Calculated properties

formula & symmetry & case & functional & remark & result \\
\hline
AlVSe$_2$Te$_2$ & #6 & two-dimensional (2D) nanosheet, 2 layers & LDA & doubtful & spin polarization near the Fermi level 32.36 % \\
Hg$_5$S$_2$Se$_2$Te(100) surface & #44 & 6.5 Å film & PBEsol & - & calculated VBM–CBM gap 0.48 eV \\
Sc5AlN6 & C2/m & C substituting for N (next to 6 Sc), 1 in 12 & PBEsol & doubtful & net magnetic moment of the simulation cell (spin only) 0.002 Bohr magnetons; largest atomic spin magnetic moment 0.001 Bohr magnetons \\
Ga$_3$AsSb$_2$(100) surface & #44 & 4.3 Å film & LDA & - & CBM depth below vacuum 3.95 eV \\
delta-AuSn & #194 & neutral vacancy on the Au sublattice, 32-atom cell, Au-rich & MACE-MPA-0 (machine-learned potential) & - & E$_f$ 0.55 eV \\
Sn$_3$PtS$_7$Se & #160 & - & PBE & - & calculated largest energy gap near the Fermi level 0.757 eV; calculated E$_{LUMO}$ − E$_{HOMO}$ 0.757 eV \\
MgSnN2 & R3m & (11-20) surface, 10.1 Å film & MACE-MPA-0 (machine-learned potential) & - & surface energy γ 1.36 J m-2 \\
tetragonal SiS$_2$(110) surface & #122 & 6.0 Å film & PBE+D3(BJ) & - & CBM depth below vacuum 4.47 eV \\
NbZrTiN$_3$ & #42 & - & RPBE & - & density of states within about 0.4 eV of the Fermi energy 0.438 states/eV per atom \\
alpha-AgF$_2$ & #61 & two-dimensional (2D) nanosheet, 2 layers & r2SCAN+D3(BJ) & - & work function 6.96 eV \\
H$_2$FeSO$_5$ & #15 & - & PBE & - & largest atomic spin magnetic moment 3.773 Bohr magnetons \\
Al$_7$InGa$_2$As$_4$Sb$_6$ & #6 & - & PBEsol & - & m$_e$* 0.06 m₀ \\
CuCr$_2$Se$_4$ & #227 & - & PET-OMat-S (machine-learned potential) & - & formation enthalpy -0.48 eV atom⁻¹ \\
Ti$_4$CN(100) surface & #65 & 3.5 Å film & PBEsol & doubtful: it includes the strain energy of another functional's geometry & surface energy γ 2.89 J m-2 \\
RbLaO$_2$(11-20) surface & #166 & 5.6 Å film & HSE06@PBE & - & ionisation energy 3.85 eV \\
Ca4Te3Se & Pm-3m & - & LDA & - & calculated VBM–CBM gap 1.37 eV \\